DFT results

Sc2ZrAs2S2 [Pmmm] (+1.5% biaxial strain in the (010) plane) was studied in DFT (PBEsol), where its density of states within about 0.2 eV of the Fermi level equals 0.399 states/eV per atom, its energy relative to the unstrained cell equals 6.719 meV/atom and its mean in-plane stress, positive in tension equals 3.442 GPa. SnHf3O8 [C2/m] (on the lattice of SnGe3O8) was studied in DFT (PBE) (remark: doubtful: the cells may differ in a second way, such as a distortion that only some of them made, so their differences needn't come from the stated change), where its hole mass (harmonic mean over directions) equals 1.605 m_e.